First-principles data

formula & symmetry & system & functional & remark & result \\
\hline
α-cristobalite SiO2(101) with 2.4 OSiMe3 and 2.4 OH per nm² & - & C atom (bonded to 2 H, C and Al; C-C 1.53 Å, C-Al 1.97 Å; one of 2 alike) of intact adsorbed AlEt3, coverage 0.61 per nm² & r2SCAN ΔSCF on r2SCAN+rVV10 geometries & its lab check passed, but had no case like this; one of several forms of this termination & core-level C 1s binding energy (from the vacuum level of the adsorbate-free surface, calibrated to one measured line) 287.52 eV \\
a random fcc Ir0.667Ru0.333 alloy & - & - & r2SCAN & - & mean Bader charge of Ir -0.13 e; mean Bader charge of Ru 0.27 e \\
reaction RuCp(CO)2* → RuCp(CO)* + CO* on Ru(10-15) & - & - & rev-vdW-DF2 & - & Ru-C distance in the transition state (breaking bond) 2.31 Å; magnitude of the transition state's imaginary frequency (rigid slab) 167 cm-1; net Bader charge on the adsorbate in the transition state -0.94 e; zero-point correction to the forward barrier -0.02 eV \\
aqueous cleavage of the Si-Si bond of SiH3-SiH3 (a cluster model of silicon) by water (helped by NH3) & - & 3 further explicit waters, etchant at 1 mol/L, associative path & ωB97M-V/C-PCM//B3LYP-D4 & this method missed its lab check & Gibbs energy barrier at 25 °C (largest rise from the reactants or any minimum reached first) 83.6 kJ/mol; log10 of the Eyring rate per bond in s⁻¹ (25 °C, 1 mol/L of etchant) -1.9 \\
threefold-coordinated Si atom bonded to two Ge and one Si close to the interface between a HfO$_{2}$/SiO$_{2}$ bilayer and Si$_{0.75}$Ge$_{0.25}$(001) epitaxially strained to Si & - & 0.6 Å into the Si0.75Ge0.25 from interface 4, the lower (001) face of Si0.75Ge0.25 against SiO2, total charge 0, reaction: Si-H + NH3 → Si-NH2 + H2 & HSE06 & one path at one site in one model; the bonds that change differ from those named; an end point may not be fully relaxed; more than one step, with one saddle converged; not checked against measurements & energy of the transition state relative to the neutral passivated site alone and NH3 in the gas 1.95 eV \\
dimerized (100) face of Si$_{0.5}$Ge$_{0.5}$ (2×1 reconstruction, every dimer atom singly H-terminated) & - & reaction Ge-H* + SiH3Me → Ge-SiH2Me* + H2 (SiH3Me = methylsilane), 1.22 nm² cell, gas at 10 Pa & transition-state theory on r2SCAN+rVV10 & this method missed its lab check on sticking probabilities; one random arrangement of the alloy & log10 of the prefactor of the reaction from the adsorbed state in s⁻¹ (250 °C) 12.5; log10 of the rate constant of the reaction from the adsorbed state in s⁻¹ (250 °C) -6.5 \\
HfO$_{2}$ (amorphous, 6.7 surface OH per nm²) & - & N atom (in C6H18HfN3; bonded to 2 C and Hf; accepting an H bond from O; one of 2 alike) of the adsorbed product of the step O-H* + Hf(NMe2)4 → O-Hf(NMe2)3* + HNMe2, coverage 0.84 per nm² & HSE06 ΔSCF on r2SCAN+rVV10 geometries & its lab check passed, but had no case like this; one small patch, and a learned potential made the glass; the product may have lower forms & core-level N 1s binding energy (from the vacuum level of the adsorbate-free surface, calibrated to one measured line) 402.12 eV \\
solution-phase Si–F scission by NH$_{3}$ (halogen-etched silicon model cluster Si(SiH$_{3}$)$_{3}$–F, water as solvent) & - & 3 further explicit waters, etchant at 1 mol/L, associative path & ωB97M-V/SMD//B3LYP-D4 & this method missed its lab check & gas-phase electronic part of the Gibbs energy barrier at 25 °C 15.8 kJ/mol; continuum solvation part of the Gibbs energy barrier at 25 °C -11.0 kJ/mol; zero-point part of the Gibbs energy barrier at 25 °C 13.1 kJ/mol; thermal enthalpy part of the Gibbs energy barrier at 25 °C -4.0 kJ/mol; entropic (-TΔS) part of the Gibbs energy barrier at 25 °C 62.3 kJ/mol \\
4H-SiC & - & point defect Al$_{\mathrm{C}}$, 4H polytype, hexagonal (h) C site, charge -1, no free-carrier scattering, 1e20 defects/cm³ & r2SCAN + T-matrix and Boltzmann transport & this method missed its lab check on dopants that give free carriers & mean phonon-defect scattering rate from the mass change alone (2 THz) 0.021 ns⁻¹; mean phonon-defect scattering rate from the mass change alone (3 THz) 0.11 ns⁻¹; mean phonon-defect scattering rate from the mass change alone (4 THz) 0.38 ns⁻¹; mean phonon-defect scattering rate from the mass change alone (6 THz) 2.5 ns⁻¹; mean phonon-defect scattering rate from the mass change alone (8 THz) 15 ns⁻¹; mean phonon-defect scattering rate from the mass change alone (12 THz) 11 ns⁻¹ \\
CH3CH(CH3)CH3 adsorbed on Al/Ir-terminated IrAl(110) & - & - & detailed balance with unit sticking on rev-vdW-DF2 & this method missed its lab check on binding energies & log10 of the desorption rate constant in s⁻¹ (200 °C) 10.6; log10 of the desorption rate constant in s⁻¹ (300 °C) 11.4; log10 of the desorption rate constant in s⁻¹ (400 °C) 11.9 \\
bare TiN(100) & - & W(CO)6 adsorbed, 1.16 nm² cell, gas at 10 Pa & transition-state theory on optB88-vdW//r2SCAN+rVV10 & not checked against measurements & log10 of the equilibrium fractional coverage by the intact molecule, ignoring reactions (250 °C) -2.6 \\
rhombohedral ZnInGaO$_{4}$ & R3m, No. 160 & point defect As$_{\mathrm{O}}$, on the 3a site with 1 Ga + 3 Zn neighbours at a mean 1.98 Å & r2SCAN with HSE06 band edges & this method missed its lab check on levels & zero phonon line (hole capture at charge -1) 2.63 eV; relaxation energy (hole capture at charge -1) 0.64 eV; mean phonon energy (hole capture at charge -1) 50 meV; lower bound on the Huang Rhys factor (hole capture at charge -1) 12.8; classical barrier to nonradiative capture (hole capture at charge -1) 1.56 eV; emission width at 300 K (hole capture at charge -1) 0.49 eV \\
amorphous In-Ga-Zn oxide (In:Ga:Zn = 1:1:4) & - & Zn atom (bonded to 4 O; 3.68 Å from the defect) at an O vacancy holding two H (charge +2; as one H on metal and a hydroxyl; the missing O was bonded to 1 Ga and 2 Zn; nearest metals Ga at 1.8 Å, Zn at 1.9 Å, Zn at 2.9 Å, Ga at 3.3 Å and Zn at 3.4 Å) & HSE06 on r2SCAN geometries & such values missed their lab check; a learned potential made the glass & quadrupole coupling C_Q of ⁶⁷Zn 13.8 MHz \\
zircon (ZrSiO$_{4}$) & - & point defect W$_{\mathrm{i}}$ & r2SCAN with HSE06 band edges & a lower state may be missing; spin-orbit coupling matters here, and is left out; less sure for a partly filled d or f shell; the carriers may be the host's own; a charge may not be stable; the host's gap may be too narrow & transition level above valence band (-2/-4) 5.97 eV; transition level below conduction band (-2/-4) 0.48 eV \\
β-Si$_{3}$N$_{4}$ & P6$_{3}$/m, No. 176 & point defect v$_{\mathrm{Si}}$, charge -3, spin 1/2, about Cs symmetry, nucleus: N with 3 Si at 1.72 to 1.78 Å, 2.83 Å from the atom with the most spin & HSE06 & - & net p spin on the atom (in its PAW sphere) 0.009 electrons \\
clean amorphous Al$_{2}$O$_{3}$ & - & C atom (in C2H6Al; bonded to 3 H and Al, and to Al of the surface) of reacted AlMe2Cl (split into C2H6Al (on Al and O) and Cl (on Al)), coverage 0.90 per nm² & PBEsol ΔSCF on r2SCAN+rVV10 geometries & not checked against measurements; one small patch, and a learned potential made the glass; other products may be lower & core-level C 1s binding-energy shift (relative to C bonded to 3 H and Al in gaseous AlMe2Cl) 0.57 eV \\
O migration along a Σ3 [1$\bar{1}$0](112) symmetric tilt boundary of bcc-Mo & - & - & PBEsol & the same calculation in r2SCAN missed its lab check & activation energy including any defect formation (along [1-10]) 0.98 eV; activation energy including any defect formation (along [11-1]) 1.27 eV \\
interstitial H near the interface of amorphous Al2O3 on amorphous SiO2 & - & 2.5 Å into the amorphous Al2O3 from interface 2, bonded to 1 O at charge +1, bonded to 2 Al at charge -1 & HSE06 & one site in one model; its depth differs with its charge; this method missed its lab check & transition level above valence band of amorphous Al2O3 (+1/-1) 3.64 eV; transition level below conduction band of amorphous Al2O3 (+1/-1) 1.80 eV; transition level above valence band of amorphous SiO2 (+1/-1) 4.12 eV; transition level below conduction band of amorphous SiO2 (+1/-1) 3.35 eV \\
tetragonal (P42/nmc) phase of Hf$_{0.5}$Zr$_{0.5}$O$_{2}$ with cation-site Ta on 6.25% of cation sites and anion-site N on 3.12% of anion sites & - & stress-free, one quasi-random Hf15Zr15Ta2O62N2 cell & r2SCAN & the same calculation in r2SCAN+rVV10 missed its lab check; the tetragonal cell has distorted in this method & energy relative to the polar Pca21 phase 49.1 meV per formula unit \\
2D Ga$_{2}$S$_{3}$ monolayer of the α-In$_{2}$Se$_{3}$ structure type & - & at +4% biaxial strain, in a form with sixfold metals and the middle anion moved along a lattice vector, on the polar form's lattice & r2SCAN+rVV10 & not checked against measurements & energy relative to the polar form 9.77 meV per 5-atom cell \\
TiSi(210) surface reaction SiBrI$_{2}$* → SiI$_{2}$* + Br* (Si-terminated slab, cell edges b < c < a) & - & - & harmonic transition-state theory on rev-vdW-DF2 & this method missed its lab check on barriers; a bond is so stretched that an adsorbate may be little more than its pieces; no saddle was found on the path & log10 of the backward rate constant in s⁻¹ (300 °C, per site at unit coverages) 9.9 \\
orthorhombic TaRuTe$_{4}$ & Pmn2$_{1}$, No. 31 & r2SCAN structure, axes a < b < c & LAK + Boltzmann transport with a constant relaxation time & the same calculation in r2SCAN missed its lab check on Hall coefficients for a constant mean free path; without dispersion, so weakly bound layers or chains may lie too far apart; a component's sign depends on the scattering that is assumed; so anisotropic that a polycrystal's value can lie far from the mean & ordinary weak-field Hall coefficient at 295 K (negative if electron-like) (field along a) 70.1 ×10⁻¹⁰ m³/C; ordinary weak-field Hall coefficient at 295 K (negative if electron-like) (field along b) 13.4 ×10⁻¹⁰ m³/C; ordinary weak-field Hall coefficient at 295 K (negative if electron-like) (field along c) -3.21 ×10⁻¹⁰ m³/C; ordinary weak-field Hall coefficient at 295 K (negative if electron-like) (averaged over directions) 26.8 ×10⁻¹⁰ m³/C \\
the aqueous oxidation of the Si-Si bond of Si(SiH3)2F-SiH3 (a cluster model of silicon) by HO2⁻ & - & 3 further explicit waters, etchant at 1 mol/L, multistep oxidation & ωB97M-V/C-PCM//B3LYP-D4 & this method missed its lab check & Gibbs energy of the reactant complex relative to the separated reactants (25 °C) 19.1 kJ/mol; Gibbs energy of the first intermediate relative to the separated reactants (adduct, 25 °C) 11.0 kJ/mol; Gibbs energy of the second transition state relative to the separated reactants (Si-O forms and Si-O breaks, 25 °C) 12.7 kJ/mol; Gibbs energy of the second intermediate relative to the separated reactants (with the bond whole, 25 °C) -1.4 kJ/mol; Gibbs energy of the third transition state relative to the separated reactants (Si-O forms and Si-O breaks, 25 °C) 10.0 kJ/mol; Gibbs energy of the third intermediate relative to the separated reactants (adduct, 25 °C) -36.2 kJ/mol \\
gaseous AlMe(NMe2)⁺ & - & singlet, cation of: (dimethylamido)(methyl)aluminium & ωB97X-D3(BJ) & - & zero-point energy 3.242 eV \\